| crystal | space group | system | theory | remark | result |
|---|---|---|---|---|---|
| AuSn$_{2}$ | Pbca | single aluminum impurity atom | r²SCAN | it replaces Sn; with a chemical potential of 0.0 eV for the replaced atom | solution energy relative to the elemental solute 0.00 eV |
| Ca4MgSe5 | R-3m | (10-17) surface, ending in half a plane of Se over Ca, Se, Ca, Se and Mg | r2SCAN+rVV10 | - | half the trace of the surface stress tensor (tensile positive) 0.7 N/m |